DFT results

At the r2SCAN+rVV10//rev-vdW-DF2 level, the surface reaction CHCCHCCHCHO(ads) + O(ads) → CHCCHCCHCO(ads) + OH(ads) on Ru(0001) (remark: the same calculation in rev-vdW-DF2 missed its lab check) shows an E_a relative to separately adsorbed reactants of 1.74 eV.

At the B3LYP-D4/C-PCM level, the first transition state in the aqueous oxidation of the Ge-Si bond of Ge(SiH3)(OH)2-SiH3 (a cluster model of SiGe) by HO2⁻ (2 further explicit waters, etchant at 1 mol/L, multistep oxidation; at this point: Ge-O forms) shows a length of the Ge–Si bond to the leaving group of 2.406 Å, a modulus of the imaginary frequency ω_i of 46 cm⁻¹, an internuclear distance of the nascent Ge–O bond of 2.756 Å and a ∠(forming bond, bond to LG) of 77 degrees.

According to r2SCAN+rVV10, one HF molecule in reduced-density amorphous SiO₂ (most stable site in a single supercell, center 2.63 Å from the nearest unperturbed host atom, shortest guest–host distance d(H–O) = 1.71 Å) (remark: not checked against measurements; the glass is a bond-switching model) has an energy of solution from the gas phase (negative if energetically favourable) of -0.48 eV and a zero-point energy correction to the solution energy of 0.07 eV.

At the r²SCAN level, an O atom (bonded to 2 Ga and 1 Zn at 1.87 to 1.96 Å) in underdense amorphous InGaZnO₄ of density 5.24 g/cm³ (defect-free quenched configuration #2) (remark: such values missed their lab check; a learned potential made the glass) shows a ¹⁷O QCC (C_Q) of 4.56 MHz and an EFG asymmetry parameter η of 0.57.

At the rev-vdW-DF2 level, the band of the Ge-Si stretch of SiH3 bonded to Ge (one mode per cell) at the reacting site after the step SiH4(g) → SiH3* + H* (at the two atoms of one dimer (bare Ge and bare Ge)) on Si(001)-2×1 with all other surface sites capped by H (simulation cell of 2.4 nm²) (remark: the product may have lower forms) shows an average length of the stretching bonds of 2.386 Å.

At the r2SCAN+rVV10//rev-vdW-DF2 level, the dissociation of adsorbed CHNH into adsorbed HCN and H on Cu(111) (remark: not checked against measurements) shows a ΔE_rxn (species adsorbed separately) of 0.35 eV.

According to scalar-relativistic r2SCAN, an isolated pair of neutral Ga and Zr atoms (lowest electronic state found) has a highest occupied molecular orbital energy at a separation of 0.3 Å of -4.06 eV, a highest occupied molecular orbital energy at a separation of 0.35 Å of -2.48 eV, a highest occupied molecular orbital energy at a separation of 0.4 Å of -2.30 eV, a highest occupied molecular orbital energy at a separation of 0.45 Å of -3.24 eV, a highest occupied molecular orbital energy at a separation of 0.5 Å of -3.73 eV and a highest occupied molecular orbital energy at a separation of 0.6 Å of -3.48 eV.

According to ωB97M-V with measured sublimation enthalpies and rev-vdW-DF2's formation energy of the solid, the reaction TiBr4(g) + 7/2 [AlH(CH3)2]2(g) → TiAl2(s) + 4 Al(CH3)2Br(g) + AlH2(CH3)(g) + 5 CH4(g) (remark: this method missed its lab check) has an enthalpy of reaction at 298 K of -2.31 eV.

At the ωB97M-V//ωB97X-D3(BJ) level, the reaction CF₃CH₂(g) + e⁻ → CF₃CH⁺(g, rearranged) + H⁻(g) + e⁻ (parent molecule: 2,2,2-trifluoroethyl radical) (remark: not checked against measurements) shows a thermochemical onset at 0 K of 11.53 eV.

At the transition-state theory on r2SCAN+rVV10 level, the reaction MoCl5 → MoCl4* + Cl* at a full inhibitor layer of (dimethylamino)dimethyl(octyl)silane (bound by SiMe2(nOct)(NMe2) → SiC11H26N* + CH3*; 1.3 per nm²), less one molecule per cell, on bare W(110) (1.48 nm² cell, gas at 10 Pa) (remark: not checked against measurements; from a constrained structure, not a true saddle; other bonds change too; the inhibitors move aside, over an unknown barrier; the product can fall back, so it assumes a further step that takes 1 s; with estimated vibrations) shows a base-10 logarithm of the per-site net rate in s⁻¹ at 250 °C, assuming no competing reactions of 2.1, a base-10 logarithm of the per-site net rate in s⁻¹ at 400 °C, assuming no competing reactions of 1.9 and a base-10 logarithm of the per-site net rate in s⁻¹ at 550 °C, assuming no competing reactions of 1.7.

At the B3LYP-D4/C-PCM level, the hydrolysis of the Si-Si bond in SiHF₂-SiH₃ (a cluster model of silicon) in aqueous solution (associative pathway in pure water, 3 extra explicit H2O) (remark: this method missed its lab check) shows a free energy difference at 25 °C between the two points that fix the ωB97M-V barrier (upper minus lower) of 98.7 kJ mol⁻¹.

According to r2SCAN+rVV10, the reaction Zr* + 4 F* + 3 SiH4(g) → Zr vacancy + ZrH3F(g) + 3 SiH3F(g) at a top Zr atom (originally bonded to already come out onto the surface, 6.4 Å from its site, and has 6 F) on fluorinated monoclinic ZrO₂(1̄11) surface at a F coverage of 18.0 nm⁻² (rebuilt surface structure, A_cell = 1.33 nm²) (remark: this method missed its lab check on which materials etch; the surface has many rebuilt forms, and lower ones may exist; the surface is metastable, as it has a lower form) has a total reaction energy per atom removed of 6.16 eV.

According to transition-state theory on ωB97M-V//PBE0-D3(BJ), the gas-phase reaction GaMe2(NEt2) → GaMe2(NHEt) + C2H4 (remark: not checked against measurements) has a log10 of the high-pressure-limit rate constant in s⁻¹ at 200 °C of -17.9, a log10 of the high-pressure-limit rate constant in s⁻¹ at 300 °C of -12.4 and a log10 of the high-pressure-limit rate constant in s⁻¹ at 400 °C of -8.5.

According to RPBE-D3//r2SCAN+rVV10, AlMe3 adsorbed on fluorinated rutile GeO2(110), with 5.6 terminal F and 5.6 bridging F per nm² (coverage 0.93 per nm², reacted: split into AlCH3 (on F and O) and C2H6 (unbound), 2 Al-C bonds opened and 1 C-C bond formed) (remark: not checked against measurements; electrons probably enter the slab's conduction band, so it's sensitive to the cell and method; depends on the slab's thickness) has a reactive adsorption energy (against half a free Al2Me6 molecule) of -2.31 eV.

At the r²SCAN level, an O atom (bonded to 4 Zn; 3.17 Å from the defect) at an O vacancy (charge 0; the missing O was bonded to 2 In, 1 Ga and 1 Zn; nearest metals Ga at 1.7 Å, In at 2.1 Å, In at 2.4 Å, Zn at 2.7 Å and Zn at 2.9 Å) in amorphous mixed oxide of indium, gallium and zinc in the atomic proportions 2:1:3 (remark: not checked against measurements; a learned potential made the glass; it may ionize in a larger cell; with the core hole its sign may differ) shows an initial-state ΔBE(O 1s) vs. the O mean in the defect-free film of 0.42 eV and an initial-state contribution to the O 1s binding energy shift, referenced to the same atom with no defect present of 0.14 eV.

According to LC-ωPBE-D3(BJ)/SMD//B3LYP-D4, the aqueous cleavage of the Si-Ge bond of SiH3-GeH3 (a cluster model of SiGe) by water (3 further explicit waters, in pure water, direct path with no adduct) (remark: this method missed its lab check; ωB97M-V's barriers for Ge and SiGe are far above those from measured etch rates) has a largest free energy barrier at 25 °C measured from the reactants or any preceding minimum of 117.9 kJ mol⁻¹ and a lg(k/s⁻¹) per bond from Eyring theory in pure H2O at 25 °C of -7.9.